## LiRhAl2 in Cmcm, (110) surface
r2SCAN results
E_surf: 1.19 J m-2

## YZrRe2Os2 in P3m1, (01-12) surface
r2SCAN results
E_surf: 2.53 J m-2

## Ag15Sn2P15N32 in I-4, tetragonal, (101) face
r2SCAN results
remark: may be polar
E_surf: 1.20 J m-2

## Hf3Pb2C2 in P-3m1, trigonal, (0001) face
r2SCAN results
E_surf: 0.13 J m-2

## AcSnGe in Cmmm, orthorhombic, (130) face
r2SCAN results
E_surf: 0.60 J m-2

## RuB in P-6m2, (11-20) surface
r2SCAN results
E_surf: 3.12 J m-2

## Mg2ZnP2 in I-42d, tetragonal, (102) face
r2SCAN results
E_surf: 0.77 J m-2

## Er2Pt2O7 in Fd-3m, (331) surface
r2SCAN results
remark: may be polar
E_surf: 2.01 J m-2

## OsPt3Si2 in P-4m2, tetragonal, (101) face
r2SCAN results
E_surf: 1.91 J m-2

## YGe3 in Cmcm, orthorhombic, (150) face
r2SCAN results
E_surf: 0.96 J m-2

## KPtGa6 in P4/nbm, tetragonal, (001) face, alternative slab cut
r2SCAN results
E_surf: 0.46 J m-2

## Cs2ZrSnTe4 in Pbcm, (101) surface
r2SCAN+rVV10 results
E_surf: 0.36 J m-2

## CuAl3PN5 in C2221, (101) surface
r2SCAN results
E_surf: 2.32 J m-2

## α-CuV2O6 in P-1, (011) surface
r2SCAN+U+rVV10 results
E_surf: 0.68 J m-2

## Sc2VO5 in Cmc21, orthorhombic, (100) face
r2SCAN+rVV10 results
E_surf: 1.05 J m-2

## ScWOs in Imma, (013) surface
r2SCAN results
E_surf: 2.73 J m-2